DFT results

HSE06 hybrid DFT run on CuSnSbSe3 [P21/m], (010) surface, 8.0 Å film finished: ionization energy = 5.27 eV
r2SCAN meta-GGA run on orthorhombic thallium manganese trichloride [Pnma], (010) facet, 5.6 Å thick film finished: ionization energy = 6.51 eV
HLE16 run on PdTl2F6 [P-3m1], (10-10) surface, 10.2 Å film finished: ionization energy = 8.62 eV
HSEsol run on LiO2Cl, bromine substituting for chlorine (BrCl) in a sheet, 1 of 8 replaced (remark: doubtful) finished: ionization energy = 6.20 eV
HSE06 hybrid DFT run on Sr2OTe [Cmcm], (110) surface, 4.1 Å film finished: ionization energy = 4.41 eV
HSE06 hybrid DFT run on trigonal MgSnCoF6 [P312], (11-20) facet, 10.6 Å thick film finished: ionization energy = 7.07 eV
r2SCAN+D3(BJ) run on monoclinic scandium orthoniobate [C2/c], (110) facet, 9.0 Å thick film finished: ionization energy = 6.30 eV
MGGAC run on monoclinic Sr4BiBr5 [C2/m], (100) facet, 9.2 Å thick film finished: ionization energy = 3.64 eV
HISS run on orthorhombic thallium nickelate [Pnma], (001) facet, 5.2 Å thick film finished: ionization energy = 7.66 eV
HSE06 hybrid DFT run on orthorhombic BaCu2Se2, (001) facet, 10.6 Å thick film finished: ionization energy = 3.40 eV
DFT (PBEsol) run on tetragonal GaAl4As2Sb3 [I-4m2], (100) facet, 8.4 Å thick film finished: ionization energy = 4.84 eV
r2SCAN meta-GGA run on tetragonal Zn2GaPN4 [I-4], (100) facet, 8.9 Å thick film finished: ionization energy = 6.31 eV
SG4 run on tetragonal Al4PAs2Sb [I-42m], (100) facet, 11.5 Å thick film finished: ionization energy = 4.96 eV
DFT (PBEsol) run on YHBrI, neutral yttrium vacancy (VY) in a sheet, 36-atom simulation cell (remark: doubtful) finished: ionization energy = 5.61 eV
r2SCAN+D3(BJ) run on monoclinic ScSbSe2Te [Cm], atomically thin sheet, layer count 1 (remark: doubtful) finished: ionization energy = 5.25 eV
r2SCAN meta-GGA run on trigonal KMgSbCl6 [P312], (11-20) facet, 6.7 Å thick film finished: ionization energy = 7.49 eV
r2SCAN+rVV10 run on Sn2HfSiO6 [R3], sheet, 3 layers (remark: doubtful) finished: ionization energy = 4.81 eV
HSE06 hybrid DFT run on trirutile zinc tantalate, (001) facet, 4.6 Å thick film finished: ionization energy = 9.03 eV
TPSS run on monoclinic Pb3SSe2 [P21/m], (010) facet, 8.5 Å thick film finished: ionization energy = 4.60 eV
r2SCAN meta-GGA run on triclinic Pb7S5Se2 [P-1], (110) facet, 8.2 Å thick film finished: ionization energy = 4.90 eV
optB86b-vdW run on rhombohedral KIrS2 [R-3m], (11-20) facet, 9.3 Å thick film finished: ionization energy = 3.64 eV
rVV10 run on ilmenite-type SnTiO3 [R-3], sheet, 1 layer finished: ionization energy = 5.48 eV
DFT (PBEsol) run on orthorhombic KInS [Cmcm], (001) facet, 6.0 Å thick film finished: ionization energy = 3.94 eV
rMGGAC run on monoclinic Pt4S3Se3Te2 [Cm], atomically thin sheet, 2-layer-thick film (remark: doubtful) finished: ionization energy = 5.60 eV
r2SCAN+SOC run on orthorhombic BaAuSn [Imm2], (100) facet, 4.9 Å thick film finished: ionization energy = 2.84 eV
DFT-LDA run on rhombohedral CdIn4Sb4S [R3m], (11-20) facet, 4.5 Å thick film finished: ionization energy = 5.10 eV
SOGGA run on GaTaO4 [C2/m], (001) surface, 12.8 Å film finished: ionization energy = 6.86 eV
r2SCAN meta-GGA run on monoclinic AlBN2 [Pc], (010) facet, 16.9 Å thick film finished: ionization energy = 5.12 eV
rMS-RPBEl run on tetragonal LiMgBN2 [I-4m2], (100) facet, 7.6 Å thick film finished: ionization energy = 4.61 eV
HISS run on monoclinic CaBiO3 [P21/c], (010) facet, 12.0 Å thick film finished: ionization energy = 6.46 eV
PBEsol+D3 run on trigonal KNaCd2Sb2 [P-3m1], (11-20) facet, 9.6 Å thick film finished: ionization energy = 3.82 eV
PBEsol+U run on tetragonal NiTaO4 [I41md], (100) facet, 9.8 Å thick film finished: ionization energy = 7.21 eV